DFT results

According to ωB97M-V with measured sublimation enthalpies and rev-vdW-DF2's formation energy of the solid, the reaction Co(iPr-dad)2(g) + 2 SiH4(g) → CoSi2(s) + 4 CH3CCH(g) + 4 HCN(g) + 10 H2(g) (iPr-dad: 1,4-diisopropyl-1,4-diazabutadiene) (remark: this method missed its lab check) has an enthalpy change of the reaction at 298 K of 12.03 eV.

According to r2SCAN+rVV10, the etch step HBr(g) → Br (on 1 Y) + H (on 1 O) (HBr splitting its H-Br bond, starting over Y and O) on fluorinated bixbyite Y2O3(111), F areal density 9.3 × 10¹⁴ cm⁻² (1.94 nm² cell) (remark: the surface has many forms, and lower ones may exist) has a zero-point energy correction to the reaction energy, from separated reactants to product of 0.15 eV.

At the r2SCAN with HSE06 band edges level, Li on Zr's site in ZrSiO4 (I41/amd) (in the growth that favours it most, with chemical potentials relative to the elements of -3.11 eV for Li and -9.26 eV for Zr) (remark: not checked against measurements) shows a formation energy at the VBM for charge state 0 of 7.87 eV and a formation energy at the VBM for charge state -1 of 8.56 eV.

At the PBEsol level, the band of the Ti-F stretch of F bonded to Ti (one mode per cell) on fluorinated rutile TiO2(110), with 5.2 terminal F and 5.2 bridging F per nm² (1.1 nm² cell) (remark: not checked against measurements; one of several forms of this termination; rough, from few k-points) shows an infrared band strength per cell, summed over the two in-plane axes of 19 km/mol.